First-principles data

Mg₂ZnO₃ [I4/mmm], +1% isotropic strain within the (100) plane / PBEsol (remark: without LO-TO splitting) / highest Γ-point phonon frequency 546 cm^-1
Cs₂N₃I [P4/mbm] / PBEsol (remark: without LO-TO splitting) / highest Γ-point phonon frequency 2155 cm^-1
KYHfTiO₆ [F4̄3m] / PBEsol (remark: without LO-TO splitting) / highest Γ-point phonon frequency 887 cm^-1
Ca2ZnS3 [P-3m1] / PBEsol (remark: without LO-TO splitting) / highest Γ-point phonon frequency 326 cm^-1
LiZrPd₂ [P6₃/mmc] / PET-OMAD-S (machine-learned potential) (remark: without LO-TO splitting) / highest Γ-point phonon frequency 455 cm^-1
Sr₂CdGeN [P2₁/m] / HSE06 (remark: without LO-TO splitting) / highest Γ-point phonon frequency 481 cm^-1
YAuO2 [P63/mmc], -0.5% biaxial strain in the (0001) plane / PBEsol (remark: without LO-TO splitting) / highest Γ-point phonon frequency 685 cm^-1
ZrSi3C4 [Amm2] / PBEsol (remark: without LO-TO splitting) / highest Γ-point phonon frequency 825 cm^-1
LaZrN2 [R-3m] / PET-MAD-S 1.6 (machine-learned potential) (remark: without LO-TO splitting) / highest Γ-point phonon frequency 483 cm^-1
LuNiIn2 [Cmcm] / PET-OMat-S (machine-learned potential) (remark: without LO-TO splitting) / highest Γ-point phonon frequency 197 cm^-1
Al₂SSe₂ [Cc] / PET-OMat-S (machine-learned potential) (remark: without LO-TO splitting) / highest Γ-point phonon frequency 476 cm^-1
Co₂NiCu [P4mm] / r2SCAN (remark: without LO-TO splitting) / highest Γ-point phonon frequency 283 cm^-1
V₅CuFe₄ [P4/mmm] / r2SCAN (remark: doubtful: it relaxed to a cell whose proportions differ from the given one's by over 8%; without LO-TO splitting) / highest Γ-point phonon frequency 292 cm^-1
Pd₂CuSn [P4/mmm] / PBEsol (remark: without LO-TO splitting) / highest Γ-point phonon frequency 208 cm^-1
B2 NpSe / MACE-MPA-0 (machine-learned potential) (remark: without LO-TO splitting) / highest Γ-point phonon frequency 128 cm^-1
C4H10Cl2N6O4Zn [P21/c], at 4 GPa / r2SCAN (remark: without LO-TO splitting) / highest Γ-point phonon frequency 3562 cm^-1
Fe₃Se₄ [Fd3̄m] / SevenNet-0 (machine-learned potential) (remark: not the ground state; without LO-TO splitting) / highest Γ-point phonon frequency 250 cm^-1
Pd₂Ni₃In₂ [C2/m] / MACE-MPA-0 (machine-learned potential) (remark: without LO-TO splitting) / highest Γ-point phonon frequency 188 cm^-1
YSc2Ge4 [Immm] / PET-OMat-S (machine-learned potential) (remark: without LO-TO splitting) / highest Γ-point phonon frequency 251 cm^-1
Sc₄Ni₃In [R3̄m] / HSE06 (remark: without LO-TO splitting) / highest Γ-point phonon frequency 256 cm^-1
ZrSiTe, two-dimensional crystal, uniaxial Δa/a0 = +1%, with a the shortest lattice vector / r2SCAN (remark: without LO-TO splitting) / highest Γ-point phonon frequency 339 cm^-1
PdAuGa₂ [P4/mmm] / HSE03 (remark: without LO-TO splitting) / highest Γ-point phonon frequency 179 cm^-1
HfTi₂Pt [Ama2] / MACE-MPA-0 (machine-learned potential) (remark: without LO-TO splitting) / highest Γ-point phonon frequency 251 cm^-1
TaCu2Al [P4/mmm] / HSE06 (remark: without LO-TO splitting) / highest Γ-point phonon frequency 282 cm^-1
C7H10O5 [P21] / rVV10 (remark: without LO-TO splitting) / highest Γ-point phonon frequency 3177 cm^-1
ScMnGe [P4/nmm] / PBEsol (remark: without LO-TO splitting) / highest Γ-point phonon frequency 288 cm^-1
Sn₃Zn₃Se₄Te₂ [P3m1] / SevenNet-0 (machine-learned potential) (remark: without LO-TO splitting) / highest Γ-point phonon frequency 190 cm^-1
SrGeBr6 [R-3m] / PBEsol (remark: without LO-TO splitting) / highest Γ-point phonon frequency 220 cm^-1
C₆H₁₀N₂O₄ [Ibam] / HSE06+D3(BJ) (remark: without LO-TO splitting) / highest Γ-point phonon frequency 3279 cm^-1
CaCu₂Se₂ [P3̄m1] / SevenNet-0 (machine-learned potential) (remark: without LO-TO splitting) / highest Γ-point phonon frequency 191 cm^-1
Mn2FeGaN [P4/mmm] / PET-OMat-S (machine-learned potential) (remark: doubtful: it relaxed to a cell whose proportions differ from the given one's by over 8%; without LO-TO splitting) / highest Γ-point phonon frequency 573 cm^-1
NiAg₂Cu₃Sn₆ [P3m1] / PET-OMat-S (machine-learned potential) (remark: without LO-TO splitting) / highest Γ-point phonon frequency 225 cm^-1